According to rev-vdW-DF2+U, corundum divanadium trioxide has a magnetic moment of 0.80 μB/atom.
According to DFT-PBE, chromium(III) tantalate (I4₁md) has a magnetic moment of 0.50 μB/atom.
At the DFT-PBEsol level, a slab cut parallel to the (0001) plane of cobalt metal (about 14 Å thick, with Ag for the outermost Co) shows a magnetic moment of 1.13 μB/atom.
According to DFT (LDA), TiCo (Pm3̄m) (remark: doubtful) has a magnetic moment of 0.11 μB/atom.